First-principles data

r2SCAN with spin–orbit coupling predicts that PbRbBr3 (space group Cmcm) has a valence spin splitting of 0.00 meV, a valence spin splitting coefficient α of 0.00 eV Å, a conduction spin splitting of 0.00 meV and a conduction spin splitting coefficient α of 0.00 eV Å.